r2SCAN gives monoclinic SbO2F [Cc] an elastic tensor component C46 of -43.8 GPa. r2SCAN predicts that langasite-type ZrGa5La3O14 has an elastic tensor component C11 of 183 GPa, an elastic tensor component C12 of 101 GPa, an elastic tensor component C13 of 100 GPa, an elastic tensor component C33 of 254 GPa, an elastic tensor component C44 of 49.1 GPa and an elastic tensor component C14 of -7.0 GPa. r2SCAN+rVV10 and r2SCAN predicts that tetragonal SnAlAgTe4 [I-4] has an elastic tensor component C16 of -1.0 GPa. r2SCAN and HSE06 predicts that Sr2YCu2AlO7 [Ima2] has an elastic tensor component C44 of 73.1 GPa, an elastic tensor component C55 of 51.4 GPa and an elastic tensor component C66 of 54.5 GPa. r2SCAN gives sodalite-type Al6Ca4O13 an elastic tensor component C11 of 141 GPa, an elastic tensor component C12 of 81.3 GPa and an elastic tensor component C44 of 39.4 GPa. r2SCAN+rVV10 and r2SCAN gives monoclinic InSbS [Cm] an elastic tensor component C11 of 71.1 GPa, an elastic tensor component C12 of 23.0 GPa, an elastic tensor component C13 of 20.6 GPa, an elastic tensor component C22 of 96.8 GPa, an elastic tensor component C23 of 24.8 GPa and an elastic tensor component C33 of 36.9 GPa. r2SCAN gives monoclinic B3AsO6 [C2] an elastic tensor component C44 of 22.4 GPa, an elastic tensor component C55 of 72.3 GPa, an elastic tensor component C66 of 89.7 GPa, an elastic tensor component C15 of -37.6 GPa, an elastic tensor component C25 of 10.3 GPa and an elastic tensor component C35 of -39.0 GPa. r2SCAN predicts that HfZrO4 [P-4m2] has an elastic tensor component C11 of 385 GPa, an elastic tensor component C12 of 238 GPa, an elastic tensor component C13 of 66.8 GPa, an elastic tensor component C33 of 307 GPa, an elastic tensor component C44 of 17.6 GPa and an elastic tensor component C66 of 178 GPa. r2SCAN predicts that NdP3O9 [C2221] has an elastic tensor component C11 of 178 GPa, an elastic tensor component C12 of 72.1 GPa, an elastic tensor component C13 of 30.4 GPa, an elastic tensor component C22 of 163 GPa, an elastic tensor component C23 of 13.9 GPa and an elastic tensor component C33 of 135 GPa. r2SCAN predicts that monoclinic AuGeP [C2] has an elastic tensor component C11 of 101 GPa, an elastic tensor component C12 of 59.6 GPa, an elastic tensor component C13 of 79.2 GPa, an elastic tensor component C22 of 237 GPa, an elastic tensor component C23 of 70.9 GPa and an elastic tensor component C33 of 174 GPa. r2SCAN+rVV10 and r2SCAN gives trigonal Nb3SBr7 [P3m1] an elastic tensor component C11 of 107 GPa, an elastic tensor component C12 of 29.9 GPa, an elastic tensor component C13 of 9.9 GPa, an elastic tensor component C33 of 36.2 GPa, an elastic tensor component C44 of 8.8 GPa and an elastic tensor component C14 of 2.2 GPa. r2SCAN predicts that orthorhombic MgBaTe2O7 [Ama2] has an elastic tensor component C44 of 27.5 GPa, an elastic tensor component C55 of 57.6 GPa and an elastic tensor component C66 of 34.5 GPa. r2SCAN predicts that rhombohedral SnIn2MgO6 [R3] has an elastic tensor component C11 of 296 GPa, an elastic tensor component C12 of 138 GPa, an elastic tensor component C13 of 98.8 GPa, an elastic tensor component C33 of 232 GPa, an elastic tensor component C44 of 73.5 GPa and an elastic tensor component C14 of 10.5 GPa. r2SCAN+rVV10 and r2SCAN predicts that BaSrMgSbP [Cmc21] has an elastic tensor component C44 of 16.6 GPa, an elastic tensor component C55 of 33.5 GPa and an elastic tensor component C66 of 34.6 GPa. r2SCAN and PBEsol+U predicts that rhombohedral CrIn2ScS6 [R3] has an elastic tensor component C15 of -0.3 GPa. r2SCAN+rVV10 and r2SCAN gives tetragonal Hg2GeSe4 [I-4] an elastic tensor component C11 of 58.4 GPa, an elastic tensor component C12 of 38.5 GPa, an elastic tensor component C13 of 28.7 GPa, an elastic tensor component C33 of 46.1 GPa, an elastic tensor component C44 of 21.7 GPa and an elastic tensor component C66 of 33.0 GPa. r2SCAN+rVV10 and r2SCAN predicts that orthorhombic HfAg2BaSe4 [I222] has an elastic tensor component C11 of 72.5 GPa, an elastic tensor component C12 of 33.4 GPa, an elastic tensor component C13 of 27.9 GPa, an elastic tensor component C22 of 47.5 GPa, an elastic tensor component C23 of 23.8 GPa and an elastic tensor component C33 of 52.8 GPa. r2SCAN predicts that tetragonal TiZrPb2O6 [P4mm] has an elastic tensor component C11 of 253 GPa, an elastic tensor component C12 of 75.3 GPa, an elastic tensor component C13 of 82.1 GPa, an elastic tensor component C33 of 97.2 GPa, an elastic tensor component C44 of 33.0 GPa and an elastic tensor component C66 of 73.9 GPa. r2SCAN gives orthorhombic BeCdS2 [Pna21] an elastic tensor component C11 of 116 GPa, an elastic tensor component C12 of 58.4 GPa, an elastic tensor component C13 of 41.9 GPa, an elastic tensor component C22 of 127 GPa, an elastic tensor component C23 of 51.6 GPa and an elastic tensor component C33 of 145 GPa. r2SCAN+U and HSE06 gives monoclinic Ti2CrAl2CuS8 [Cm] an elastic tensor component C11 of 156 GPa, an elastic tensor component C12 of 60.8 GPa, an elastic tensor component C13 of 60.0 GPa, an elastic tensor component C22 of 160 GPa, an elastic tensor component C23 of 55.2 GPa and an elastic tensor component C33 of 173 GPa. r2SCAN predicts that luzonite Ga3AlAs4 [P-43m] has an elastic tensor component C11 of 117 GPa, an elastic tensor component C12 of 51.6 GPa and an elastic tensor component C44 of 59.6 GPa. r2SCAN+rVV10 and r2SCAN gives hexagonal Hg3AsSe4I [P63mc] an elastic tensor component C11 of 67.9 GPa, an elastic tensor component C12 of 28.1 GPa, an elastic tensor component C13 of 17.7 GPa, an elastic tensor component C33 of 24.6 GPa and an elastic tensor component C44 of 11.1 GPa. r2SCAN+rVV10 and r2SCAN predicts that orthorhombic TaAg3Te2Se2 [Cmm2] has an elastic tensor component C44 of 7.3 GPa, an elastic tensor component C55 of 5.7 GPa and an elastic tensor component C66 of 16.4 GPa. r2SCAN and HSE06 predicts that orthorhombic Ru2Ba5O10 [C2221] has an elastic tensor component C44 of 33.8 GPa, an elastic tensor component C55 of 38.3 GPa and an elastic tensor component C66 of 32.5 GPa. r2SCAN+rVV10 and r2SCAN gives tetragonal ZnHgMg2Se4 [I-42m] an elastic tensor component C11 of 70.3 GPa, an elastic tensor component C12 of 49.1 GPa, an elastic tensor component C13 of 47.8 GPa, an elastic tensor component C33 of 66.9 GPa, an elastic tensor component C44 of 25.9 GPa and an elastic tensor component C66 of 27.4 GPa. r2SCAN predicts that monoclinic KBPO4F [Cc] has an elastic tensor component C11 of 86.6 GPa, an elastic tensor component C12 of 33.0 GPa, an elastic tensor component C13 of 17.3 GPa, an elastic tensor component C22 of 129 GPa, an elastic tensor component C23 of 16.2 GPa and an elastic tensor component C33 of 51.6 GPa. r2SCAN+rVV10 and r2SCAN predicts that tetragonal La2SrTe4 [I-42d] has an elastic tensor component C11 of 97.4 GPa, an elastic tensor component C12 of 23.4 GPa, an elastic tensor component C13 of 24.4 GPa, an elastic tensor component C33 of 95.9 GPa, an elastic tensor component C44 of 23.0 GPa and an elastic tensor component C66 of 21.2 GPa. r2SCAN+U and HSE06 predicts that rhombohedral TiSc2NiO6 [R3] has an elastic tensor component C15 of 1.7 GPa. r2SCAN predicts that monoclinic Cd5B3O9Cl [Cm] has an elastic tensor component C11 of 180 GPa, an elastic tensor component C12 of 77.4 GPa, an elastic tensor component C13 of 103 GPa, an elastic tensor component C22 of 139 GPa, an elastic tensor component C23 of 89.7 GPa and an elastic tensor component C33 of 150 GPa. r2SCAN predicts that low quartz (SiO2) has an elastic tensor component C11 of 85.8 GPa, an elastic tensor component C12 of 8.4 GPa, an elastic tensor component C13 of 12.0 GPa, an elastic tensor component C33 of 106 GPa, an elastic tensor component C44 of 58.9 GPa and an elastic tensor component C14 of 18.3 GPa. As measured, SiO2 (P3221) has a C11 of 87 GPa (α quartz, single crystal), a C12 of 6.7 GPa (α-quartz, single crystal, approximately constant field), a C13 of 11.91 GPa (alpha quartz, single crystal), a C33 of 107.2 GPa (alpha quartz, single crystal) and a C44 of 57.9 GPa (quartz, single crystal, 293 K). r2SCAN gives monoclinic Be2Si2AsP3 [C2] an elastic tensor component C44 of 87.7 GPa, an elastic tensor component C55 of 67.1 GPa, an elastic tensor component C66 of 88.6 GPa, an elastic tensor component C15 of -15.7 GPa, an elastic tensor component C25 of 1.3 GPa and an elastic tensor component C35 of 16.5 GPa. r2SCAN predicts that LaBSe3 [Pna21] has an elastic tensor component C44 of 33.1 GPa, an elastic tensor component C55 of 28.5 GPa and an elastic tensor component C66 of 22.0 GPa.